Simulation summary

- Ba2MgTeO6 in Fm-3m: LDA ν (Hill average) 0.239, longitudinal acoustic velocity (polycrystalline average) 6.125 km/s, S-wave velocity of the polycrystalline material 3.588 km/s, elastic-constant Debye temperature T_D 505.1 K
- cubic NbRuAs in F-43m, cubic: PBEsol ν (Hill average) 0.341, longitudinal acoustic velocity (polycrystalline average) 5.839 km/s, S-wave velocity of the polycrystalline material 2.865 km/s, elastic-constant Debye temperature T_D 371.6 K
- orthorhombic ScAgAlSn in Pmmm, orthorhombic: PBEsol ν (Hill average) 0.278, longitudinal acoustic velocity (polycrystalline average) 4.793 km/s, S-wave velocity of the polycrystalline material 2.657 km/s, elastic-constant Debye temperature T_D 330.7 K
- cubic Ti3W5 in Im-3m, cubic: PBEsol ν (Hill average) 0.374, longitudinal acoustic velocity (polycrystalline average) 4.739 km/s, S-wave velocity of the polycrystalline material 2.127 km/s, elastic-constant Debye temperature T_D 286.5 K